Calculated properties

1. amorphous InGaZnO₄ cooled from the melt at 270 K/ps, O atom (bonded to 1 Ga and 2 Zn at 1.83 to 2.02 Å), quenched sample no. 7, free of defects: HSE06 on r2SCAN geometries (remark: such values missed their lab check; a learned potential made the glass) quadrupole coupling C_Q of ¹⁷O 4.55 MHz